Simulation summary

[BEEF-vdW] NiP2 (#58), silver on the nickel site (Ag_Ni), Ag doping level: 12.5%: density of states within about 0.4 eV of the Fermi level = 0.319 states/eV per atom
[r²SCAN] Bi2Hf3P2Zr (#156): density of states within about 0.4 eV of the Fermi level = 0.300 states/eV per atom
[r²SCAN] NWZr (#129): density of states within about 0.4 eV of the Fermi level = 0.853 states/eV per atom
[PBEsol] CoFe2O9Sr3 (#164), tantalum on the strontium site (Ta_Sr) (site 1 of 2), 1/9 substitution: density of states within about 0.4 eV of the Fermi level = 0.372 states/eV per atom, spin polarisation near the Fermi level = -48.71 %, net spin moment of the cell = 24.1 μB, largest spin moment on one atom = 2.505 μB
[HISS] Ba4As (Pm-3m), Ge substituting for As, 25% Ge (remark: doubtful): density of states within about 0.4 eV of the Fermi level = 0.855 states/eV per atom
[HSE06] Ca2Pt4Sn3Zn (#115), neutral tin vacancy defect (Vac_Sn) (5-fold site), 30 atoms per supercell: density of states within about 0.4 eV of the Fermi level = 0.395 states/eV per atom
[WC] L12 Cu3Pd, germanium on the palladium site (Ge_Pd), 1/8 substitution: density of states within about 0.4 eV of the Fermi level = 0.311 states/eV per atom
[r²SCAN] Sc4PdZnAl2 (R-3m), neutral Zn vacancy, 32-atom cell: density of states within about 0.4 eV of the Fermi level = 0.630 states/eV per atom
[r²SCAN+rVV10] B1 CZr: density of states within about 0.4 eV of the Fermi level = 0.136 states/eV per atom
[vdW-DF-cx] S2Se4Sn2Ta (#156): density of states within about 0.4 eV of the Fermi level = 0.262 states/eV per atom
[rev-vdW-DF2] MgPd2Ag (P4/mmm), neutral Ag vacancy, 32-atom cell: density of states within about 0.4 eV of the Fermi level = 0.357 states/eV per atom
[HSE03] Cu2GeTe3 (Fdd2): density of states within about 0.4 eV of the Fermi level = 0.102 states/eV per atom
[PBEsol] La4Ni3O8 (#139), indium on the nickel site (In_Ni) (site 2 of 2), 1/6 substitution: density of states within about 0.4 eV of the Fermi level = 0.209 states/eV per atom, spin polarisation near the Fermi level = -23.04 %, net spin moment of the cell = 1.113 μB, largest spin moment on one atom = 0.713 μB
[PBEsol] Ag3AuSb4Sn4 (#7) (remark: doubtful): density of states within about 0.4 eV of the Fermi level = 0.390 states/eV per atom
[r²SCAN] Mo2GaC MAX phase (P63/mmc), S substituting for C, 1 in 8: density of states within about 0.4 eV of the Fermi level = 0.530 states/eV per atom
[LDA] AlNY3 (#63), (110)-oriented surface, film 13.6 angstroms in thickness: density of states within about 0.4 eV of the Fermi level = 0.822 states/eV per atom
[GAM] C3NSc8 (#166), neutral nitrogen vacancy defect (Vac_N), 48 atoms per supercell: density of states within about 0.4 eV of the Fermi level = 0.666 states/eV per atom
[PBEsol] FeIr3 (#123), calcium on the iridium site (Ca_Ir) (site 1 of 2), 1/24 substitution: density of states within about 0.4 eV of the Fermi level = 1.057 states/eV per atom, net spin moment of the cell = 0.002 μB, largest spin moment on one atom = 2.432 μB
[mBEEF] delta-AuSn (#194), yttrium on the tin site (Y_Sn), Y doping level: 6.25%: density of states within about 0.4 eV of the Fermi level = 0.345 states/eV per atom
[PBEsol] L12 FeNi3 (#221), beryllium on the nickel site (Be_Ni), 1/24 substitution: density of states within about 0.4 eV of the Fermi level = 0.866 states/eV per atom, spin polarisation near the Fermi level = -59.69 %, largest spin moment on one atom = 2.897 μB
[PBEsol] AlCa5Zn2 (#69), neutral aluminum vacancy defect (Vac_Al), 32 atoms per supercell: density of states within about 0.4 eV of the Fermi level = 0.920 states/eV per atom
[r²SCAN+SOC] Ag2AlInSc4 (#166), neutral scandium vacancy defect (Vac_Sc) (next to 4 Ag, 1 Al, 3 In and 6 Sc), 32 atoms per supercell: density of states within about 0.4 eV of the Fermi level = 0.726 states/eV per atom
[PBEsol] AgPPd5 (#123): density of states within about 0.4 eV of the Fermi level = 0.548 states/eV per atom
[HISS] Ge2Ru3Sc3Si (#189), neutral antisite scandium on the ruthenium sublattice (Sc_Ru), 27 atoms per supercell: density of states within about 0.4 eV of the Fermi level = 0.204 states/eV per atom
[HSE06] Hf5Ru6Ta (#71), neutral antisite ruthenium on the hafnium sublattice (Ru_Hf) (site 2 of 3), 24 atoms per supercell: density of states within about 0.4 eV of the Fermi level = 0.348 states/eV per atom
[TM] AlCu2GaPd2Zr2 (#115), indium on the palladium site (In_Pd), In doping level: 25%: density of states within about 0.4 eV of the Fermi level = 0.336 states/eV per atom
[PBEsol] Ba7Ca (Fm-3m), La substituting for Ca, 1 in 4: density of states within about 0.4 eV of the Fermi level = 1.691 states/eV per atom
[PBEsol] CNb2 (#164), oxygen on the carbon site (O_C), 1/9 substitution: density of states within about 0.4 eV of the Fermi level = 0.468 states/eV per atom
[PBEsol] PdRh7 (#225), silver on the palladium site (Ag_Pd), 1/4 substitution: density of states within about 0.4 eV of the Fermi level = 1.498 states/eV per atom
[r²SCAN] Al4LaSc5 (#123), barium on the lanthanum site (Ba_La), 1/4 substitution: density of states within about 0.4 eV of the Fermi level = 0.624 states/eV per atom
[HSE06] AlPt6Sc (#123), neutral antisite aluminum on the scandium sublattice (Al_Sc), 32 atoms per supercell: density of states within about 0.4 eV of the Fermi level = 0.465 states/eV per atom
[PBEsol] CuFe2Hf3 (#123): density of states within about 0.4 eV of the Fermi level = 0.706 states/eV per atom